Q: What does r2SCAN give for a Mg interstitial defect (Mg$_{\mathrm{i}}$) in Ta$_{4}$N$_{5}$ (I4/m)?
A: The Bader charge on Mg is 1.72 e, the Mg magnetic moment is 0 μB, the relaxation volume ΔV$_{rel}$ is 4.8 Å^3 and the minimum Mg-N distance is 2.13 angstrom.